{"compound": "reaction SiO* → O* + Si* on Si-terminated MnP-type RhSi(011) (axes b < a < c)", "method": "rev-vdW-DF2", "remark": "not checked against measurements", "ΔE_rxn (species adsorbed separately) [eV]": 1.25}
{"compound": "monoclinic HfO2", "system": "substitutional La impurity at the Hf site complexed with an interstitial H atom, charge -1, spin 1/2, about C1 symmetry, nucleus: Hf with 7 O at 2.07 to 2.27 Å, 3.15 Å from the atom with the most spin", "method": "HSE06", "remark": "hardly checked against measurements for such a metal; this charge is never the stable one; the orbital term is left out, and may be large; the isotropic part lacks core polarization", "¹⁷⁷Hf HFC principal value Aii (lowest in magnitude) [MHz]": -6.67, "hafnium-177 hyperfine interaction tensor eigenvalue with the middle absolute value [MHz]": -24.5, "¹⁷⁷Hf principal hyperfine coupling constant (largest in magnitude) [MHz]": -28.4}
{"compound": "clean (0001) surface of ruthenium", "system": "tricarbonyl(trimethylenemethane)ruthenium adsorbed on a full inhibitor layer of pyridine (bound by pyridine → pyridine*; 2.5 per nm²), 1.57 nm² surface unit cell", "method": "r²SCAN+rVV10", "minimum H(molecule)–N(inhibitor) distance [Å]": 2.50, "vertical position of the precursor's Ru atom relative to the topmost non-hydrogen atom of the unperturbed layer, positive above [Å]": 3.5, "adsorbate net charge from Bader analysis [e]": -0.01}
{"compound": "gas-phase dissociative electron attachment e⁻ + SnMe2(tBu) → SnMe2⁻ + tBu", "method": "B2GP-PLYP-D3(BJ)//ωB97X-D3(BJ)", "remark": "not checked against measurements", "thermochemical threshold at 0 K [eV]": 0.57}
{"compound": "gas-phase reaction MoOI4 → MoOI3 + I", "method": "a collision-limit estimate on r²SCAN-D4//PBE0-D3(BJ)", "remark": "not checked against measurements", "common logarithm of an upper bound on the high-pressure-limit rate constant in s⁻¹ at 200 °C": 7.3, "common logarithm of an upper bound on the high-pressure-limit rate constant in s⁻¹ at 300 °C": 9.0, "common logarithm of an upper bound on the high-pressure-limit rate constant in s⁻¹ at 400 °C": 10.2}
{"compound": "amorphous 2:2:1 indium-gallium-zinc oxide", "system": "Ga atom (bonded to 4 O; 3.51 Å from the defect) at interstitial H (charge -1; as H on metal; nearest metals In at 1.7 Å, In at 3.1 Å, In at 3.2 Å, Ga at 3.4 Å and Ga at 3.5 Å)", "method": "r2SCAN", "remark": "not checked against measurements; a learned potential made the glass; usually not the lowest form at this charge; includes a lasting rearrangement of the glass; without the cell's charged background, about 0.2 eV higher per unit of positive charge; with the core hole its sign may differ", "initial-state Ga 1s core-level binding energy shift relative to the Ga average in the defect-free film [eV]": 0.00, "initial-state ΔBE(Ga 1s) vs. the same atom without the defect [eV]": -0.03}
{"compound": "interstitial F in amorphous In-Ga-Zn oxide (In:Ga:Zn = 1:1:4)", "system": "charge -1, as a fluoride ion, with F bonded to Ga at 2.05 Å, In at 2.22 Å", "method": "r2SCAN", "remark": "a learned potential made the glass", "highest harmonic frequency from a partial Hessian of the defect atoms only [1/cm]": 331, "Bader charge on that F atom [e]": -0.81}
{"compound": "the aqueous cleavage of the Si-H bond of Si(GeH3)F2-H (a cluster model of SiGe) by OH⁻", "system": "3 further explicit waters, etchant at 1 mol/L, associative path", "method": "ωB97M-V/C-PCM//B3LYP-D4", "remark": "this method missed its lab check", "ΔGRC relative to isolated reactants (T = 25 °C) [kJ/mol]": 41.6, "ΔG(INT1, adduct) at 25 °C relative to separated reactants [kJ/mol]": -64.4, "ΔG‡(TS2) with respect to the separated reactants for Si–H bond scission at 25 °C [kJ/mol]": 7.4, "Gibbs free energy of the second intermediate (bond cleaved, new group on the central atom) relative to the separated reactants at 25 °C [kJ/mol]": 4.2, "ΔG of the product complex vs. separated reactants (25 °C) [kJ/mol]": -158.0}
{"compound": "HfO2 (polar orthorhombic, No. 29) doped with Si and Sn on 3.12% and 3.12% of the cation sites respectively", "system": "zero external stress, random alloy modelled by one Hf30SiSnO64 SQS", "method": "r2SCAN", "remark": "not checked against measurements", "bulk modulus (Voigt–Reuss–Hill average) [GPa]": 180, "VRH shear modulus [GPa]": 99}
{"compound": "alpha-quartz SiO2", "system": "substitutional Ge impurity at the Si site complexed with a substitutional P impurity at the Si site, charge 0, spin 1/2, about C1 symmetry, nucleus: O with 1 P at 1.49 Å and 1 Ge at 2.12 Å, 2.12 Å from the atom with the most spin", "method": "HSE06", "remark": "this charge is never the stable one", "a_iso(¹⁷O) [MHz]": -176, "axial component of the ¹⁷O hyperfine tensor, (A∥ − A_iso)/2 [MHz]": -20.9, "¹⁷O quadrupole coupling constant [MHz]": -5.12, "nuclear quadrupole coupling asymmetry η": 0.56, "net unpaired spin inside the atomic Voronoi polyhedron [electrons]": 0.149, "s-orbital spin population in the atom's PAW sphere [electrons]": 0.019}
{"compound": "cyclo[CH(O)CH2CH2CHCHCH]* → cyclo[CH(O)CH2CHCHCHCH]* + H* on Mo(110)", "method": "rev-vdW-DF2", "d(C–H) at the transition state for the bond being cleaved [Å]": 1.52, "transition-state imaginary-mode wavenumber with immobile slab atoms, sign dropped [1/cm]": 933, "Bader charge on the adsorbate in the transition state (net) [e]": -1.63, "ΔZPE‡ (forward) [eV]": -0.14}
{"compound": "amorphous InGaZnO4", "system": "O vacancy (charge +1; the missing O was bonded to 1 Ga and 2 Zn; nearest metals Zn at 1.8 Å, Ga at 1.8 Å, Zn at 2.3 Å, Zn at 2.6 Å and Zn at 3.2 Å)", "method": "HSE06 on r²SCAN geometries", "remark": "not checked against measurements; a learned potential made the glass; it may ionize in a larger cell; this form is never the stable one in HSE06", "standard deviation of the full EPR spectrum due to In, Ga and H hyperfine splittings [mT]": 32.9, "standard deviation of the complete electron paramagnetic resonance line shape from hyperfine coupling to all indium, gallium and hydrogen nuclei but the single largest contributor [mT]": 8.0, "effective fraction of the ~170-atom cell over which the spin is delocalised (participation ratio)": 0.047}
{"compound": "hydroxylated monoclinic ZrO2(-111), with 4.5 bridging OH per nm²", "system": "F atom (in C2F3O2; bonded to C; one of 3 alike) of the adsorbed product of the step OH* + CF3COOH → O2CCF3* + H2O, coverage 0.75 per nm²", "method": "r²SCAN+rVV10", "remark": "the product may have lower forms", "F-C bond distance [Å]": 1.34, "z coordinate relative to the highest non-hydrogen atom of the slab without adsorbate [Å]": 3.0}
{"compound": "amorphous 1:2:1 indium-gallium-zinc oxide", "system": "O atom (bonded to 2 In, 1 Ga and 1 Zn at 1.90 to 2.20 Å), undefected host, quenched structure no. 4", "method": "LAK on r²SCAN geometries", "remark": "such values missed their lab check; a learned potential made the glass", "¹⁷O quadrupolar coupling constant C_Q [MHz]": -1.36}
{"compound": "gaseous CdI2", "system": "from the crystal with space group P-3m1, 1 formula unit per primitive cell", "method": "rev-vdW-DF2", "total dipole moment μ_tot [D]": 0.00, "lowest harmonic vibrational frequency [1/cm]": 49}
{"compound": "amorphous indium-gallium oxide (2:1 In:Ga)", "system": "O atom (bonded to 1 In and 2 Ga at 1.83 to 2.17 Å), undefected host, quenched structure no. 1", "method": "r²SCAN with semicore states", "remark": "such values missed their lab check; a learned potential made the glass", "¹⁷O quadrupolar coupling constant C_Q [MHz]": 5.87}
{"compound": "gas-phase dissociative electron attachment e⁻ + GaMe2(vinyl) → GaMe2 + C2H3⁻", "method": "B2GP-PLYP-D3(BJ)//ωB97X-D3(BJ)", "remark": "not checked against measurements", "thermochemical threshold at 0 K [eV]": 3.03}
{"compound": "second transition state in the aqueous cleavage of the Si-Si bond of SiH2-SiH2 in the ring SiH2(SiH2)5 (a cluster model of amorphous silicon) by OH⁻", "system": "3 further explicit waters, etchant at 1 mol/L, associative path; at this point: Si-Si breaks", "method": "B3LYP-D4/C-PCM", "distance between the central Si and the leaving Si [Å]": 2.497, "imaginary frequency magnitude [1/cm]": 106}
{"compound": "nitrogen replacing one silicon atom in the topmost atomic plane of the cobalt/silicon-terminated (100) surface of CoSi", "system": "relaxed N position: off-site", "method": "rev-vdW-DF2", "Δz of N from the topmost clean-surface atoms (positive outward) [Å]": 0.34, "N displacement from the ideal lattice site [Å]": 0.96, "distance from the nitrogen atom to its nearest cobalt neighbor [Å]": 1.81, "AIM atomic charge q_N [e]": -0.81, "maximum host-atom displacement [Å]": 0.54}
{"compound": "gas-phase reaction ZrCp(NMe2)3 + NH3 → ZrCp(NH2)(NMe2)2 + HNMe2", "method": "ωB97M(2)//PBE0-D3(BJ)", "remark": "not checked against measurements; the barrier from the reactants' complex may be much higher", "ΔH‡ (298 K), one step, relative to separated reactants [kJ/mol]": 24.6}
{"compound": "gas-phase dissociative ionization e⁻ + InCl2(OEt) → InCl(OEt)⁺ + Cl + 2 e⁻", "method": "CCSD(T)//ωB97X-D3(BJ)", "remark": "not checked against measurements", "thermochemical threshold at 0 K [eV]": 11.28}
{"compound": "twin boundary on (321) in C11b MoSi2", "method": "PBEsol + Landauer transport", "remark": "the same calculation in r2SCAN missed its lab check on pure metals' clean boundaries; sensitive to the cell, as the crystal has few channels", "RA product [fΩ m²]": 29.8, "mean electron reflectance [%]": 78.8, "Landauer conductance per unit area [×10¹⁵ S/m²]": 0.02644}
{"compound": "clean C54-TiSi2(001)", "system": "reaction HfI4 → HfI3* + I*, 1.57 nm² slab cell, gas phase at 10 Pa", "method": "transition-state theory on r²SCAN+rVV10", "remark": "this method missed its lab check on sticking probabilities; other bonds change too; the saddle may be that of another motion; the slab has a lower form", "Arrhenius parameter Ea for the rate constant from the adsorbed state at 250 °C [eV]": 0.57, "log10 of the pre-exponential factor for the reaction from the adsorbed state in s⁻¹ at 250 °C": 12.9, "log10(k/s⁻¹) from the adsorbed state at 250 °C": 7.4, "log10 of the back-reaction rate constant in s⁻¹ at 250 °C": 9.5, "log10 of the forward turnover frequency in s⁻¹ at 250 °C, neglecting the reverse reaction": 3.9}
{"compound": "LuNi2Si2", "space_group": "I4/mmm", "system": "averaged over orientations, single crystal with fully diffuse surfaces", "method": "r²SCAN + SOC + a Boltzmann size-effect model", "remark": "not checked against measurements; its bulk resistivity comes from a calculation that missed its lab check", "square-wire resistivity at 295 K and 5 nm linewidth [micro-ohm cm]": 38.7, "square-wire resistivity at 295 K and 10 nm linewidth [micro-ohm cm]": 28.1, "square-wire resistivity at 295 K and 20 nm linewidth [micro-ohm cm]": 22.8, "square-wire resistivity at 295 K and 50 nm linewidth [micro-ohm cm]": 19.7}
{"compound": "alpha-Al2O3", "space_group": "R-3c, rhombohedral", "system": "substitutional Mo impurity at the Al site, q = +3, defect density 1×10²⁰ cm⁻³, without phonon-carrier scattering", "method": "r²SCAN + T-matrix and Boltzmann transport", "remark": "this method missed its lab check on dopants that give free carriers", "mean phonon-defect scattering rate τ⁻¹ at 2 THz from the mass perturbation VM alone [ns⁻¹]": 0.58, "mean phonon-defect scattering rate τ⁻¹ at 3 THz from the mass perturbation VM alone [ns⁻¹]": 4.5, "mean phonon-defect scattering rate τ⁻¹ at 4 THz from the mass perturbation VM alone [ns⁻¹]": 29, "mean phonon-defect scattering rate τ⁻¹ at 6 THz from the mass perturbation VM alone [ns⁻¹]": 210, "mean phonon-defect scattering rate τ⁻¹ at 8 THz from the mass perturbation VM alone [ns⁻¹]": 84, "mean phonon-defect scattering rate τ⁻¹ at 12 THz from the mass perturbation VM alone [ns⁻¹]": 42}
{"compound": "gas-phase dissociative electron attachment e⁻ + Al(OEt)3 → Al(OEt)2 + OEt⁻", "method": "PBE0-D3(BJ)//ωB97X-D3(BJ)", "remark": "not checked against measurements", "thermochemical threshold at 0 K [eV]": 3.13}
{"compound": "amorphous Si28B24N54C8H10 cell representing SiBCN with 8 at.% H", "system": "one H2O molecule, bottleneck geometry for a single cell: centre to nearest atom of the empty glass 2.17 Å, shortest guest–glass separation O···H 2.06 Å", "method": "PBE0-D3(BJ) on r²SCAN+rVV10 geometries", "remark": "not checked against measurements; the glass is a bond-switching model; for the intact gas, which may also react with the glass; what the saddle joins is unconfirmed; the barrier is only a lower bound for its path", "permeation activation energy EP (maximum along the most favorable pathway through the glass, measured from the free gas) [eV]": 0.29, "activation energy for diffusion, from the most stable site to the top of the easiest path through the glass [eV]": 1.49}
{"compound": "Si2N2O", "space_group": "Cmc21, orthorhombic", "system": "substitutional Zn impurity at the Si site, lowest formation energy configuration for each q", "method": "DD-r²SCAN", "remark": "not checked against measurements", "defect relaxation volume for q = 0 [Å³]": 9.0}
{"compound": "wurtzite GaN with Be on 4.17% of the cation sites and Sn on 4.17% of the cation sites", "system": "stress-free, one quasi-random Ga44Be2Sn2N48 cell", "method": "r²SCAN+rVV10", "remark": "not checked against measurements", "static dielectric constant perpendicular to c at fixed strain": 9.78, "clamped static relative permittivity along the c axis": 10.82}
{"compound": "GaEt3 adsorbed on Ge(100)-(2×1), with one H on each dimer atom", "system": "not dissociated, surface concentration 0.78E14 cm-2", "method": "RPBE-D3//r²SCAN+rVV10", "remark": "not checked against measurements", "binding energy to the surface (negative if bound) [eV]": -0.60}
{"compound": "Be-doped wurtzite Zn0.67Mg0.33O with Be on 16.7% of cation sites", "system": "zero external stress, random alloy modelled by one Zn24Mg16Be8O48 SQS", "method": "PBEsol", "remark": "not checked against measurements", "static dielectric constant perpendicular to c at fixed strain": 8.05, "clamped static relative permittivity along the c axis": 9.14}
{"compound": "F_i in a-In-Ga-Zn-O (In:Ga:Zn = 1:4:1)", "system": "fluoride site at q = -1, bond lengths F–Ga 1.96 Å and F–Zn 2.11 Å, EF at the CBM, referenced to ½F2", "method": "r2SCAN", "remark": "a learned potential made the glass; not checked against measurements; one site in one model", "charged-state formation energy (q = -1) [eV]": -3.03}